Computed values

BN (boron nitride) (space group #216), H_i, at the energy minimum of the migration path by PBEsol (remark: not checked against measurements) => ΔV_rel (q = +1, E_F = E_V) 4.0 Å3, relaxation volume ΔV_rel of the +1 charge state, Fermi energy at the conduction band edge 4.4 Å3
a free-standing (-101) film of 8 cation layers cut from monoclinic (P21/c) ZrO2, with 1 × (3 O replaced by 2 N) on each face per 35 Å² cell by r2SCAN+rVV10 (remark: not checked against measurements) => magnitude of the in-plane relative cation–anion displacement in the middle of the slab 0.056 Å, abs. OOP polar displacement, cations vs. anions, film center 0.000 Å
amorphous In-Ga-Zn oxide (In:Ga:Zn = 1:3:2), O atom (bonded to 2 Ga and 1 Zn; 3.88 Å from the defect) at interstitial H (charge +1; as a hydroxyl; nearest metals Ga at 2.3 Å, Zn at 2.4 Å, Zn at 2.7 Å, Zn at 2.7 Å and Ga at 3.2 Å) by r²SCAN (remark: such values missed their lab check; a learned potential made the glass) => ¹⁷O quadrupolar coupling constant C_Q 4.78 MHz, asymmetry parameter of the nuclear quadrupole interaction 0.70
amorphous phase of In-Ga-Zn-O with 3:1:1 cation stoichiometry, 11 non-hydroxyl O atoms (those within 4 Å of the defect) at interstitial H (charge +1; as a hydroxyl; nearest metals Zn at 2.5 Å, In at 2.7 Å, Zn at 2.7 Å, In at 2.8 Å and Zn at 2.8 Å) by r²SCAN (remark: not checked against measurements; a learned potential made the glass; without the cell's charged background, about 0.2 eV higher per unit of positive charge) => average initial-state O 1s core-level binding energy shift relative to the same atoms in the defect-free structure 0.10 eV
gas-phase DEA reaction PtF2 + e⁻ → PtF + F⁻ by CCSD(T)//ωB97X-D3(BJ) (remark: not checked against measurements) => 0 K thermochemical threshold energy 1.25 eV
N2 on the Si-terminated IrSi(011) surface (axes b < a < c) by r2SCAN+rVV10//rev-vdW-DF2 (remark: the same calculation in rev-vdW-DF2 missed its lab check on binding energies) => adsorption free energy in the harmonic approximation at 200 °C and 10 Pa 0.72 eV, adsorption free energy in the harmonic approximation at 300 °C and 10 Pa 0.89 eV, adsorption free energy in the harmonic approximation at 400 °C and 10 Pa 1.06 eV
dissociation of adsorbed CH3NH2 into CH3NH* and H* on Al-terminated θ-CuAl2(001) by rev-vdW-DF2 (remark: not checked against measurements) => energy change of the surface reaction, each species adsorbed on its own -0.27 eV
F_S–V_S complex with both defects in the same S plane of free-standing monolayer 2H-MoS2 by r2SCAN+rVV10 (remark: not checked against measurements) => E_f (q = 0) relative to F2 gas and α-S 2.00 eV